DFT results

formula  space group  case  theory  remark  highest Γ-point phonon frequency [cm-1]  experiment
In<sub>3</sub>Co<sub>6</sub>LiSb<sub>3</sub>  P-6m2  -  SevenNet-0 (machine-learned potential)  without LO-TO splitting  368  -
CuGaPCl  R3m  +4.5% uniaxial strain along [0001], other dimensions held  PET-MAD-S 1.6 (machine-learned potential)  without LO-TO splitting  390  -
BSb  -  ultrathin sheet  RPBE  without LO-TO splitting  691  -
damiaoite (In<sub>2</sub>Pt)  -  biaxial ε<sub>∥</sub> = +1%, (001) plane  PET-OMat-S (machine-learned potential)  without LO-TO splitting  130  -
MgHgSeTe  R3m  -  MACE-MPA-0 (machine-learned potential)  without LO-TO splitting  223  -
ZnNiLa<sub>2</sub>O<sub>6</sub>  R-3  uniaxially strained by +3% along [0001]  GGA-PBEsol  without LO-TO splitting  641  -
trigonal Se  P3121  -  PET-MAD-S 1.6+D3(BJ) (machine-learned potential)  without LO-TO splitting  220  highest zone-centre phonon 237 cm⁻¹ (trigonal selenium, single crystal, A1, Raman)
LuYO<sub>3</sub>  P3m1  same cell size and shape as LaLuO<sub>3</sub>  GGA-PBEsol  without LO-TO splitting  477  -